Computed values

monoclinic hafnium oxide, substitutional P impurity at the O site (PO), 3-fold Hf-coordinated O site, mean distance 2.08 Å, total magnetic moment 1 μB for q = +2 and 0 μB for q = +1, metastable configuration for q = +1 by r2SCAN (remark: it has rearranged away from the named sites; one charge is never the lowest (negative U); such values missed their lab check) → E<sub>rel</sub> (q = +2, from the q = +1 geometry) 0.91 eV, Huang–Rhys factor S for relaxation in charge state +2 from the geometry of charge state +1 23, ħΩ (charge +2, +2/+1 configuration coordinate) 31 meV, E<sub>rel</sub> (q = +1, from the q = +2 geometry) 0.93 eV, Huang–Rhys factor S for relaxation in charge state +1 from the geometry of charge state +2 24, ħΩ (charge +1, +2/+1 configuration coordinate) 32 meV
H-covered diamond(100) at 4.0 H atoms/nm², starting from the clean (2×1) symmetric-dimer surface, removal of one surface atom as CH2(g), lateral cell area of 1.01 nm² by rev-vdW-DF2//r²SCAN+rVV10 (remark: not checked against measurements; an upper bound; its electronic state is in doubt; r2SCAN+rVV10's magnetism here may be an artefact) → E<sub>rem</sub>, lowest value among the sites found, any ligands sourced from the surface 10.38 eV
reaction SiH<sub>2</sub>(GeH<sub>3</sub>)-H + F⁻ (Si-H cleavage, aqueous, SiGe cluster model), 3 extra explicit H2O, [etchant] = 1 M, associative pathway by PBE0-D3(BJ)/SMD//B3LYP-D4 (remark: this method missed its lab check; the change with temperature is unreliable) → log10(k<sub>Eyring</sub>/s⁻¹) per bond at 80 °C with 1 mol/L etchant -4.7
the reaction IrCp(CO)2(g) + 4 AlH(CH3)2(g) → IrAl(s) + AlCp(g) + 2 Al(CH3)3(g) + 2 CO(g) + H2(g) + 2 CH4(g) by ωB97M-V with measured sublimation enthalpies and rev-vdW-DF2's formation energy of the solid (remark: this method missed its lab check) → ΔH<sub>rxn</sub>(298 K) -3.31 eV